Calculated properties

With r2SCAN, we obtain for the Si2N• dangling-bond center near the nitrided SiO2/Si(001) interface (1.9 Å into the amorphous SiO2 from interface 2, total charge +1, reaction: N-H → bare N + H on a nearby anion) (remark: one path at one site in one model; a carrier stays in the bands, so the reacting atoms have another charge; not checked against measurements) a forward energy barrier of 3.13 eV, an activation energy of the reverse reaction of 0.65 eV and an EFS − EIS of 2.48 eV.